At the r2SCAN level, BaAu2P4 (Fddd, orthorhombic) shows a formation enthalpy of -0.58 eV atom⁻¹. According to r²SCAN+U, Sr7Cu8InO16 (I-4m2, tetragonal) has a formation enthalpy of -1.88 eV atom⁻¹. According to HSE06, TiMoN2 (P63/mmc, hexagonal) has a formation enthalpy of -0.89 eV atom⁻¹. At the r2SCAN level, Pt8Pb (C2/m, monoclinic) (non-spin-polarized) shows a formation enthalpy of -0.01 eV atom⁻¹. According to HSE06, luzonite-type Ga3AlAs4 has a formation enthalpy of -0.49 eV atom⁻¹. At the r2SCAN level, SiO2 (C2/m, monoclinic) shows a formation enthalpy of -3.00 eV atom⁻¹. Experiment gives SiO2 (low-temperature quartz, P3121) a formation enthalpy of -911.5 kJ/mol (298 K). According to r²SCAN+rVV10, InAsTe3 (Pnma, orthorhombic) has a formation enthalpy of -0.15 eV atom⁻¹. According to r2SCAN, Er3Co2Ga9 (Immm, orthorhombic) has a formation enthalpy of -0.54 eV atom⁻¹. According to r2SCAN, BaCa2MgSi2O8 (P-3, trigonal) has a formation enthalpy of -3.27 eV atom⁻¹. According to r2SCAN, eta-Ti4Cu2O has a formation enthalpy of -0.97 eV atom⁻¹. According to r²SCAN+rVV10, Mg4ZnSe5 (Cmc21, orthorhombic) has a formation enthalpy of -1.32 eV atom⁻¹. According to r2SCAN, Ti2AlGe3 (Amm2) has a formation enthalpy of -0.41 eV atom⁻¹. At the r2SCAN level, Pt4B3 (C2/c, monoclinic) shows a formation enthalpy of -0.18 eV atom⁻¹. According to r²SCAN+rVV10, ZnBe3Te4 (R3m) has a formation enthalpy of -0.46 eV atom⁻¹. At the r2SCAN level, ZrTi2O (Cc, monoclinic) shows a formation enthalpy of -1.47 eV atom⁻¹. According to r²SCAN+rVV10, In2GeSe (P21/m) has a formation enthalpy of -0.19 eV atom⁻¹. According to r2SCAN, L12 Mn3Sb (Pm-3m, cubic) has a formation enthalpy of -0.08 eV atom⁻¹. At the HSE06 level, Zn2AsN3 (Cmc21, orthorhombic) shows a formation enthalpy of -0.02 eV atom⁻¹. According to HSEsol, La2ZnO4 (Pnma, orthorhombic) has a formation enthalpy of -2.98 eV atom⁻¹. At the r²SCAN+rVV10 level, Sc4P3Se (Cmmm, orthorhombic) shows a formation enthalpy of -1.80 eV atom⁻¹. At the r²SCAN+rVV10 level, Cu2BeGeTe4 (I-4, tetragonal) shows a formation enthalpy of -0.19 eV atom⁻¹. According to r2SCAN, Nb8Rh23Ir (P4/mmm) has a formation enthalpy of -0.58 eV atom⁻¹. At the rev-vdW-DF2 level, Bi4P2Te3 (P-3m1, trigonal) shows a formation enthalpy of -0.07 eV atom⁻¹. According to r2SCAN, PaFeAl (C2/m, monoclinic) has a formation enthalpy of -0.34 eV atom⁻¹. According to r2SCAN, Ta2Fe7 (Fmmm) has a formation enthalpy of -0.03 eV atom⁻¹. According to r2SCAN, SrTbF5 (C2/c, monoclinic) has a formation enthalpy of -4.41 eV atom⁻¹. According to r²SCAN+D4, TaNbW2S8 (Pmm2, orthorhombic) has a formation enthalpy of -1.06 eV atom⁻¹. According to r²SCAN+rVV10, Hg4CdS5 (I-4m2, tetragonal) has a formation enthalpy of -0.32 eV atom⁻¹. At the r2SCAN level, CuVO3 (R3c, rhombohedral) shows a formation enthalpy of -1.85 eV atom⁻¹. At the HSE06 level, KTlSrNb6Cl18 (R3, rhombohedral) shows a formation enthalpy of -1.62 eV atom⁻¹. At the r2SCAN level, L12 HfPt3 (Pm-3m) shows a formation enthalpy of -1.15 eV atom⁻¹. As measured, HfPt3 (P63/mmc) has a formation enthalpy of -513 kJ/mol, or -1.33 eV/atom (298 K). At the r2SCAN level, CoNi3Si8 (Pm-3m, cubic) (non-spin-polarized) shows a formation enthalpy of -0.41 eV atom⁻¹.